compound & system & functional & remark & result \\
\hline
the reaction Si2H6* → 2 SiH3* on Mo(110) precovered with 10.7 O per nm² & 1.12 nm² cell & RPBE//rev-vdW-DF2 & not checked against measurements; the layer rearranges into a higher form than its reference, and a lower one may exist; an adsorbate has partly split; an adsorbed state may be short-lived; it may split as it lands; the layer has a lower arrangement that the search missed & reaction energy (each species adsorbed separately) -1.55 eV \\
isolated system of one neutral zinc atom and one neutral yttrium atom & lowest state found, referenced to the free atoms & scalar-relativistic PBE0 & not checked against measurements & interaction energy (0.6 Å apart) 1040.9 eV; interaction energy (0.7 Å apart) 569.4 eV; interaction energy (0.8 Å apart) 329.2 eV; interaction energy (0.9 Å apart) 201.4 eV; interaction energy (1 Å apart) 128.4 eV; interaction energy (1.1 Å apart) 83.90 eV \\
polar orthorhombic (Pca21) HfO2 with Ce on 6.25% of the cation sites & clamped to the polar phase's (001) plane at -1% biaxial strain, in its own lowest orientation, one quasi-random Hf30Ce2O64 cell & r2SCAN+rVV10 & not checked against measurements & energy relative to the polar Pca21 film 0.0 meV per formula unit \\
otherwise H-covered Si(110) & band of the bend of SiH bonded to Ge and two Si (2 modes per cell) at the reacting site before the step Cl* + H* → HCl(g) (at two bonded surface atoms (Ge-Cl and Ge-H)), 1.3 nm² cell & rev-vdW-DF2 & not checked against measurements & infrared intensity (per cell, field normal to the surface) 1.8 km/mol \\
Sc-doped polar orthorhombic HfO2 (Pca2₁) with Sc on 12.5% of cation sites and charge-compensating vacancies on 3.12% of O sites & relaxed lattice parameters and positions (zero stress), one Hf28Sc4O62 SQS, no configurational averaging & HSE06 on r2SCAN+rVV10 geometries & not checked against measurements & calculated band gap (counting any defect levels) 5.4 eV \\
SiH4* on F-precovered Ir(111), 7.8 F nm⁻² & supercell area of 1.03 nm² & rev-vdW-DF2 & an adsorbed state may be short-lived; only a state on top of the layer, and a chemisorbed one may have been missed; it may split as it lands & net Bader charge on the adsorbate 0.03 e; work function change on adsorption 0.04 eV; highest harmonic wavenumber of the adsorbate 2183 cm-1 \\
am-InGaZnO4 & O atom (bonded to 1 In, 1 Ga and 2 Zn; 2.74 Å from the defect) at an O vacancy holding two H (charge 0; as two H on metals; the missing O was bonded to 1 Ga and 2 Zn; nearest metals Zn at 1.5 Å, Zn at 2.7 Å, Zn at 2.8 Å, Zn at 3.5 Å and Ga at 3.5 Å) & r²SCAN & such values missed their lab check; a learned potential made the glass; the structure isn't a minimum in HSE06; includes a lasting rearrangement of the glass & quadrupole coupling C_Q of ¹⁷O -1.45 MHz; field-gradient asymmetry η 0.49 \\
adsorbed AlH(CH3)2I on Al-terminated Al3Ta(110) & - & rev-vdW-DF2 & - & net Bader charge on the adsorbate -0.82 e; work function change on adsorption (one adsorbate per 1.4 nm²) 0.29 eV; highest harmonic wavenumber of the adsorbate 3013 cm-1 \\